Computed values

As substituting for Si at the (211) twin boundary in C11b WSi2, one solute atom per 0.85 nm² by RPBE (remark: not checked against measurements) → Δ(2γ_int) per solute atom in the Rice-Wang model, solute at its most stable site on either fracture surface (negative = embrittling) -1.25 eV
gas-phase CoI(CO)3 fragmentation yielding CoI(CO)2 and CO by PBE0-D3(BJ)//ωB97X-D3(BJ) (remark: not checked against measurements; a ground state's spin is unsure) → 0 K bond dissociation energy 1.03 eV
chlorine transfer from adsorbed SiCl2N(CH3)2 to the Si-terminated (10-11) surface of hexagonal MoSi2 to form adsorbed SiClN(CH3)2 by harmonic transition-state theory on r2SCAN+rVV10//rev-vdW-DF2 (remark: the same calculation in rev-vdW-DF2 missed its lab check on barriers) → log10 k_fwd (s⁻¹) at 200 °C 8.8, log10 k_fwd (s⁻¹) at 300 °C 9.5, log10 k_fwd (s⁻¹) at 400 °C 10.0, common logarithm of the rate constant of the back reaction in s⁻¹ per site, at 300 °C and unit coverages 3.3
amorphous In-Ga-Zn-O (In:Ga:Zn = 1:3:6), O atom (neighbours Ga at 1.85 Å (which has 3 O), Ga at 1.85 Å (4 O), Zn at 2.05 Å (4 O); 2.96 Å from the defect) at an O vacancy (charge +1; the missing O was bonded to 2 Ga and 2 Zn; nearest metals Ga at 1.8 Å, Zn at 1.9 Å, Ga at 2.4 Å, Zn at 2.4 Å and Ga at 3.5 Å) by r2SCAN (remark: a learned potential made the glass; this form is never the stable one in HSE06) → s-projected atomic spin population (PAW sphere) 0.006 electrons, spin-up minus spin-down p occupancy of the atom's PAW sphere 0.057 electrons
sinoite (disilicon dinitride oxide), Sr_Si by r2SCAN with HSE06 band edges + a polaron self-interaction correction (remark: such peaks were too low in GaN) → free-to-bound emission peak (radiative electron capture, initial q = -1) 1.84 eV
gas-phase EI fragmentation pathway SnBr3 + e⁻ → SnBr2 + Br⁺ + 2e⁻ by PBE0-D3(BJ)//ωB97X-D3(BJ) (remark: not checked against measurements) → thermodynamic threshold (T = 0 K) 13.29 eV
N at the Ir(111)/bilayer graphene coincidence interface, one solute in every 0.83 nm², 13:16 surface cells coincident, 13.9° twist, graphene lattice strained by -0.5% and -0.5% by rev-vdW-DF2 (remark: the same calculation in r2SCAN missed its lab check; an idealized interface, with no sites tried inside the graphene) → per-solute change in Griffith work of fracture with the solute retained on the graphene surface (Rice-Wang theory, negative if embrittling) 4.59 eV
the aqueous conversion of [Ni(NO3)3(H2O)3]⁻ (octahedral, triplet, ligand bound by 3 O) to [Ni(NO3)3(H2O)2]⁻ (octahedral, triplet, ligand bound by 4 O), balanced by liquid water; ligand, in any protonation state: nitrate by ωB97M-V/SMD//B3LYP-D4 with no outer waters (remark: not checked against measurements) → standard Gibbs free energy change at 25 °C 3.2 kJ mol⁻¹
Fe at the Cu(111)/β-Si3N4(0001) coincidence interface, areal solute density 1/0.50 nm⁻², commensurate 9:1 surface cells, θ = 0°, ε(Si3N4) = -0.3%, -0.3% by r2SCAN (remark: not checked against measurements; an idealized interface, with no sites tried inside the Si3N4) → min E_seg vs. substitutional solute in bulk Cu (E_seg < 0: segregation favored) -0.52 eV
dissociation of adsorbed Al(C2H5)Cl into adsorbed Al(C2H5) and Cl on the Al/Ir-terminated IrAl(110) surface by optB88-vdW//rev-vdW-DF2 (remark: the same calculation in rev-vdW-DF2 missed its lab check) → energy barrier for the surface reaction from the adsorbed initial state 0.23 eV
W(110)/monoclinic HfO2(010)/W(110) with an excess of 5.6 O atoms nm⁻², O atom (bonded to 4 Hf at 2.06 to 2.57 Å; 4.3 Å into the monoclinic HfO2(010) from the electrode's outer plane) in a stack by PBEsol ΔSCF on r2SCAN geometries (remark: atoms' shifts narrowly missed their lab check; one small model of the interface; the shift's zero is unsure by a few tenths of an eV) → O 1s BE shift (reference: mean peak position in monoclinic HfO2(010), 3–5.5 Å from the metal) 0.04 eV, O 1s core-level shift in the initial-state approximation, relative to the average for atoms 3 to 5.5 Å from the metal in monoclinic HfO2(010) 0.06 eV, final-state (screening) contribution to the O 1s binding energy shift with respect to the average in monoclinic HfO2(010) at 3–5.5 Å from the metal -0.02 eV
carbon at the asymmetric (10 -6 -4 1)/(8 -6 -2 -9) grain boundary with 70° misorientation in hexagonal close-packed ruthenium, putative ground state, 1.99 solutes/nm² by r2SCAN (remark: the solute changed the boundary's structure; a lower structure may exist) → smallest distance between an carbon atom and any ruthenium atom 2.00 Å, ⟨q_Bader⟩ of solute C -0.83 e, mean volume of the Voronoi polyhedra centred on solute carbon atoms 10.4 Å^3
polar orthorhombic (Pca21) Hf0.5Zr0.5O2 with Y on 6.25% of the cation sites and Ta on 6.25% of the cation sites, stress-free, one quasi-random Hf14Zr14Y2Ta2O64 cell by r2SCAN+rVV10 (remark: not checked against measurements) → Hill-averaged bulk modulus 215 GPa, Hill average of the shear modulus, μH 112 GPa
the aqueous equilibrium [Ti(OH)4(H2O)2] + C6H6O2 ⇌ [Ti(C6H4O2)(OH)2(H2O)2] + 2 H2O, ligand, in any protonation state: catecholate by r2SCAN-D4/SMD//B3LYP-D4 with no outer waters (remark: not checked against measurements, and ωB97M-V/SMD's mean absolute error on binding constants is 8.1 log units) → common logarithm of the reaction equilibrium constant at 25 °C 7.7
bare W(110) surface, reaction [C2H3O2]* + Mo(NtBu)2(NMe2)2 → NMe2* + [C2H3O2]Mo(NtBu)2(NMe2)* (Mo(NtBu)2(NMe2)2 = bis(tert-butylimido)bis(dimethylamido)molybdenum) at a full inhibitor layer of acetic acid (bound by AcOH → C2H3O2* + ½ H2; 7.4 per nm²), less one molecule per cell,, 1.48 nm² slab cell, gas phase at 10 Pa by transition-state theory on r2SCAN+rVV10 (remark: not checked against measurements; from a constrained structure, not a true saddle; the final products' energy is unknown; with estimated vibrations) → log10 of the net rate per site in s⁻¹ at 150 °C, for this reaction in the absence of competing ones -58.3, log10 of the net rate per site in s⁻¹ at 250 °C, for this reaction in the absence of competing ones -48.4, log10 of the net rate per site in s⁻¹ at 350 °C, for this reaction in the absence of competing ones -41.7
4H-SiC (P63mc), interstitial Fe, 4H polytype, charge +1, spin 3/2, about C3v symmetry, nucleus: C with 4 Si at 1.88 to 1.89 Å, 4.99 Å from the atom with the most spin, mean of 3 alike by r2SCAN on HSE06 geometries (remark: in a test radical the isotropic part was over 25% off the all-electron value) → ¹³C isotropic hyperfine parameter a_iso 1.38 MHz, ¹³C anisotropic hyperfine parameter b (A∥ = a + 2b) 0.29 MHz
InGaZnO4 in the amorphous state, O vacancy (charge +1; the missing O was bonded to 2 In and 1 Ga; nearest metals In at 1.9 Å, In at 2.0 Å, Ga at 2.6 Å, Ga at 2.7 Å and In at 3.5 Å) by LAK on r2SCAN geometries (remark: not checked against measurements; a learned potential made the glass) → standard deviation of the full EPR spectrum due to In, Ga and H hyperfine splittings 322.9 mT, residual In, Ga and H hyperfine-induced ESR width without the dominant nucleus (SD of the full spectrum about its centre) 166.8 mT, spin participation ratio (as a fraction of a cell of about 170 atoms) 0.051
amorphous In-Ga-Zn-O (In:Ga:Zn = 10:1:1), In atom (bonded to 7 O at 2.13 to 2.63 Å), non-defective cell, melt-quench realization 4 by r2SCAN with semicore states (remark: such values missed their lab check, which had only other elements; a learned potential made the glass) → quadrupole coupling constant C_Q of ¹¹⁵In 187 MHz
aqueous reaction of water with the SiO2 model cluster Si(OSiH3)2Cl-OSiH3 that breaks the Si–O bond, model with 3 extra explicit waters, reacting associatively in pure water by ωB97M-V/C-PCM//B3LYP-D4 (remark: this method missed its lab check) → Gibbs energy of activation at 25 °C taken as the largest increase from the reactants or any preceding minimum 74.5 kJ mol⁻¹, common logarithm of the transition-state theory (TST) rate per bond per second in pure water at 25 °C -0.3
B1 magnesia, B_Mg, charge state -1 by r2SCAN (remark: such values missed their lab check, which had only other elements) → ΔEB(Mg 2p) relative to the perfect crystal (initial state, mean of 4 atoms 2.6 Å from the defect centre) -0.07 eV, ΔEB(Mg 2p) relative to the perfect crystal (initial state, mean of 4 atoms 3.0 Å from the defect centre) -0.41 eV, Mg 2p initial-state CLS (binding-energy scale, perfect-crystal reference) of one atom at a distance of 4.3 Å from the defect centre -0.71 eV, Mg 2p initial-state CLS (binding-energy scale, perfect-crystal reference) of one atom at a distance of 4.9 Å from the defect centre -0.76 eV
ferroelectric orthorhombic hafnium dioxide, V_Hf, net magnetization 0 μB (q = -2), 1 μB (q = -3), metastable geometry for q = -2 by DD-r2SCAN (remark: a lower electronic state was found; one charge is never the lowest (negative U); one vibration describes it poorly; such barriers missed their lab check, and real ones can be far lower) → classical hole trapping barrier from configuration-coordinate potential energy curves, defect charge -3 before capture 0.12 eV
acetylacetone (enol) adsorbed on hydroxylated wurtzite ZnO(0001), with 5.6 bridging OH per nm², 0.92 intact molecules per nm² by rev-vdW-DF2//r2SCAN+rVV10 (remark: not checked against measurements; the slab has an unscreened polarization field; at best metastable, as a reacted form is lower in r2SCAN+rVV10; a bond of the surface opens) → adsorbate binding energy Eb (more negative = stronger binding) -1.17 eV
Ru in place of one Cu atom 2.1 Å below the Cu(111) surface by BEEF-vdW on rescaled rev-vdW-DF2 geometries (remark: the same calculation in rev-vdW-DF2 missed its lab check on pure metals) → substitution energy of Ru for Cu relative to bulk Ru and bulk Cu 1.07 eV, segregation energy relative to the equivalent site 4.1 Å below the surface (negative if this site is favored) 0.17 eV
gaseous WOCl4(PMe3), name: tetrachlorooxo(trimethylphosphine)tungsten by ωB97M-V without VV10//ωB97X-D3(BJ) → μ 6.36 D
orthorhombic Lu3Cu3Ga8 (No. 71), crystal structure from r²SCAN, cell edges a, b, c in order of increasing length by HSE06 → average Fermi velocity 5.97 ×10⁵ m/s
rutile titania (No. 136), H_i-H_i complex, charge 0, spin 1, about C1 symmetry, nucleus: O with 3 Ti at 1.87 to 2.02 Å, 2.02 Å from the atom with the most spin, mean of 2 alike by DD-PBE0 on HSE06 geometries (remark: the sign means little, as η is near 1) → ¹⁷O quadrupolar coupling constant CQ 1.17 MHz
α-quartz silicon dioxide, Na_i-B_Si complex, charge 0, atom: B with 4 O at 1.43 to 1.52 Å, part of the defect by r2SCAN → ground-state Bader charge of B 2.44 e
NaTl-type LiIn, r²SCAN geometry by PBEsol (remark: the lattice has imaginary phonons at 295 K in one or more functionals) → average Fermi velocity 7.73 ×10⁵ m/s
Rh2O3 (Pbcn) by r2SCAN+rVV10//rev-vdW-DF2 (remark: not checked against measurements) → formation energy -0.9 eV/atom; vs lab value: Rh2O3 (phase not stated): formation enthalpy = -91.5 kcal/mol, or -0.794 eV/atom (298 K)
hydroxylated (0001) surface of α-Al2O3 with a bridging OH density of 15.3 nm⁻², Si atom (in C2H7OSi; bonded to O and 2 C, and to O of the surface) of the adsorbed product of the step O-SiMe2(NMe2)* + H2O → O-SiMe2(OH)* + HNMe2 (earlier: SiMe2(NMe2)2 binds at O-H and loses NMe2 as HNMe2), surface concentration Γ = 0.73 nm⁻² by r2SCAN on r2SCAN+rVV10 geometries (remark: the product may have lower forms) → ground-state Bader charge of Si 3.00 e, Q_Bader of Si (final state, incl. core-hole charge) 2.63 e, change in adsorbate Bader electron population from the ground state to the core-hole state (overestimates electron transfer) 0.27
amorphous In-Ga-Zn oxide (In:Ga:Zn = 1:1:2), O atom (neighbours Zn at 1.95 Å (which has 4 O), Zn at 1.99 Å (4 O), In at 2.18 Å (5 O), In at 2.40 Å (5 O); 2.5 Å from the defect) at interstitial H (charge 0; as H on metal; nearest metals Zn at 1.7 Å, Zn at 1.7 Å, Ga at 2.7 Å, Zn at 3.1 Å and In at 3.2 Å) by r2SCAN (remark: a learned potential made the glass; the structure isn't a minimum in HSE06; this form is never the stable one in HSE06) → A_iso(¹⁷O) -25.3 MHz, ¹⁷O hyperfine principal value (smallest in magnitude) -8.2 MHz, intermediate-magnitude ¹⁷O A-tensor principal component -8.5 MHz, largest-magnitude principal value of the ¹⁷O hyperfine tensor -59.3 MHz
isolated Na⁰–Pt⁰ atom pair, spin-polarized (unrestricted), lowest state found by scalar-relativistic r2SCAN → ⟨S^2⟩ at 0.25 Å separation 0.75, ⟨S^2⟩ at 0.3 Å separation 0.75, ⟨S^2⟩ at 0.35 Å separation 0.76, ⟨S^2⟩ at 0.4 Å separation 0.76, ⟨S^2⟩ at 0.45 Å separation 0.76, ⟨S^2⟩ at 0.5 Å separation 0.76